SiGe in Pm, no. 6, neutral Si-on-Ge antisite defect (SiGe) (site 3 of 4), 32-atom cell, Ge-rich by PBEsol => defect formation enthalpy ΔH_f -0.05 eV
(110)-oriented GeSiO4 surface in I4_1md, no. 109, 6.5 Å film by HSE06@PBE => E_vac − E_VBM 9.87 eV
zirconium vanadium carbide ZrVC2 in R-3m, no. 166, substitutional Ta on the vanadium site (Ta_V), 1 in 7 by optB88-vdW => average DOS within approximately ±0.4 eV of the Fermi level 0.417 states/eV per atom
Pb5Se4Te in R-3m, no. 166 by PET-OMat-S (machine-learned potential) => minimum optical phonon frequency ω_min at the Γ point (imaginary modes negative) 18.70 cm⁻¹
Au4CuAgSn6 in P3m1 by r2SCAN => calculated energy band gap 0.00 eV
double perovskite Ba2CaIrO6, substitutional Ru on the Ir site (RuIr), 1 in 4 by PET-OMat-S (machine-learned potential) (remark: not the ground state) => substitutional energy -0.70 eV
SnSi in I-4m2 by LDA => atomic volume 21.0 Å^3/atom
Pt8Ge3Si5 in Pm, Sb substituting for Ge (next to 2 Ge and 6 Pt), 1 in 6 by r2SCAN => length of lattice vector a 5.707 Å, unit-cell parameter b 7.339 Å, length of lattice vector c 6.071 Å, average distance from the impurity site to the 8 nearest atoms 2.791 Å, per-atom volume change ΔV/V_0 1.782 %
tantalum niobium oxide TaNb3O8 in Cmmm, no. 65, (010) surface, 10.5 Å film by PBE => avg. NN distance r_NN 1.973 Å, z_max − z_min of the slab's atomic positions 9.593 Å, separation of the closest pair of atoms 1.859 Å
(11-20)-oriented Zr2CN surface in R-3m, no. 166, 9.9 Å film by rVV10 => average DOS within approximately ±0.2 eV of the Fermi level 0.419 states/eV per atom
Fe2PtPd in Pmmm, (110) surface, 4.3 Å film by vdW-DF (remark: doubtful: it includes the strain energy of another functional's geometry) => E_surf 1.57 J m-2
(11-20)-oriented RbTiPBr2 surface in P-6m2, no. 187, 4.2 Å film by r2SCAN => calculated energy band gap 0.74 eV